Simulation summary

compound; case; functional; remark; maximum total ionisation cross section by electron impact [Å²]; electron kinetic energy at the ionisation cross-section peak (E_peak) [eV]
gaseous NbPhCl4; name: tetrachloro(phenyl)niobium; binary-encounter-Bethe (BEB) theory on G0W0 levels//ωB97X-D3(BJ); not checked against measurements; 32.2; 70